Computed values

Crystal & Symmetry & System & Method & Remark & γ_surf [J m⁻²] \\
\hline
Ba2Ca3B2C3N4 & Fmmm & (111) surface & r2SCAN meta-GGA & may be polar & 1.15 \\
AgBa4LiNa2Te4F4 & P222, No. 16 & (110) surface & r2SCAN meta-GGA & - & 0.58 \\
NaLiCa2Lu2Si2O8F4 & I41/acd & (001) surface & r2SCAN meta-GGA & may be polar & 1.23 \\
MoLi2N2 & P6_3/mmc, No. 194 & (0001) surface & r2SCAN meta-GGA & - & 0.16 \\
Al2BeSiN4 & I-4, No. 82 & (110) surface & r2SCAN meta-GGA & - & 2.93 \\
InNiSb2 & I-42d, No. 122 & (211) surface, without spin polarization & r2SCAN+rVV10 & perhaps lowered by a distortion & 0.44 \\
OsReNb3 & R-3m, No. 166 & (10-14) surface & r2SCAN meta-GGA & - & 3.15 \\
Al9Ru2Ba & P6/mmm, No. 191 & (21-30) surface & r2SCAN meta-GGA & - & 1.37 \\
AlInCu2Pt2Hf2 & P-4m2, No. 115 & (112) surface & r2SCAN meta-GGA & - & 1.64 \\
In2TeSe & R3m, No. 160 & (0001) surface & r2SCAN meta-GGA & - & 0.03 \\
SnGa5La & P4/nmm, No. 129 & (001) surface & r2SCAN meta-GGA & - & 0.17 \\
Th3SnO7 & P4/nmm & (001) surface & r2SCAN meta-GGA & - & 0.12 \\
IrOs3 & P6_3/mmc, No. 194 & (0001) surface & r2SCAN meta-GGA & - & 2.98 \\
Ca2B2S5 & C2/c, No. 15 & (100) surface & r2SCAN meta-GGA & - & 0.36 \\
Ir16Sr7LiO48 & Cm, No. 8 & (20-1) surface & r2SCAN meta-GGA & - & 0.75 \\
AgSbO3 & F-43m & (331) surface & r2SCAN meta-GGA & may be polar & 1.29 \\